Calculated properties

Fe3Ni13 (P4/mmm, No. 123)
functional: DFT (r2SCAN)
magnetic moment: 1.16 Bohr magnetons per atom

Ba3NaO21Ta3Ti5 (Cmc2_1, No. 36)
functional: Boltzmann equation in r²SCAN
wave-like tunneling fraction of the lattice thermal conductivity at 300 K from the Boltzmann transport equation with r2SCAN: 68.17 %
average phonon linewidth-to-frequency ratio at 300 K from the Boltzmann transport equation with r2SCAN: 6.76 %

BeMgSe2 (I-42d, No. 122), (102) facet
functional: DFT (r2SCAN)
IP: 6.33 eV

CdGePSbSn (P1, No. 1), (110) facet
functional: DFT (r2SCAN)
surface energy per unit area: 0.46 J/m²